Computed values

We ran r2SCAN meta-GGA on the (10-10) surface of PdNiSi (space group P-62m) (5.3 Å film) and found that its vacuum work function is 4.70 eV.
We ran DFT (PBEsol) on a neutral Mo vacancy in C14 Be2Mo (space group P63/mmc) (36-atom cell) (remark: doubtful: the result may have an error that comes from the set-up or the analysis) and found that its average outward breathing displacement of the defect's nearest neighbours is 0.023 Å.